Calculated properties

harmonic transition-state theory on optB88-vdW//rev-vdW-DF2 gives the reaction Ru(CH2CHCHCH2)(PhEt)* → Ru(CH2CHCHCH)(PhEt)* + H* on Ru(10-11) (PhEt: ethylbenzene) (remark: the same calculation in rev-vdW-DF2 missed its lab check on barriers; the barrier may be far too high, as the path may not begin at the reactant's lowest pose) a log10(k$_{1}$/s⁻¹), forward step, T = 200 °C of 5.6, a log10(k$_{1}$/s⁻¹), forward step, T = 300 °C of 7.1, a log10(k$_{1}$/s⁻¹), forward step, T = 400 °C of 8.1, a log10 of the reverse rate constant in s⁻¹ at 300 °C, per site at unit coverages of 6.2 and a log10 of the reaction probability per incident gas molecule at 300 °C of 0.0. harmonic transition-state theory on RPBE//rev-vdW-DF2 gives the reaction MoF2* → MoF* + F* on Mo(110) precovered with 8.0 N per nm² (1.12 nm² cell) (remark: the surface itself rearranges; only an estimate, as no saddle converged) a log10(k$_{1}$/s⁻¹), forward step, T = 200 °C of 9.5, a log10(k$_{1}$/s⁻¹), forward step, T = 300 °C of 10.0, a log10(k$_{1}$/s⁻¹), forward step, T = 400 °C of 10.4 and a log10 of the reverse rate constant in s⁻¹ at 300 °C, per site at unit coverages of 12.9.